trigonal V3WSi2C6 (space group P3m1, No. 156), P3m1 order with 8% unlike pairs
functional: DFT (PBEsol)
volume: 11.2 Å³/atom